Calculated properties

Crystal & Method & Remark & Forward activation barrier from the adsorbed reactant [eV] \\
\hline
the reaction SiH2SiH2* → 2 SiH2* on Mo(111) & r²SCAN+rVV10//rev-vdW-DF2 & the same calculation in rev-vdW-DF2 missed its lab check; the barrier may be too low, as DFT didn't follow the whole path; the saddle is mainly another motion than the bond's breaking & 0.75 \\
surface reaction CH2_ads → CH_ads + H_ads on single-crystal Ru(0001) & RPBE//rev-vdW-DF2 & - & 0.07 \\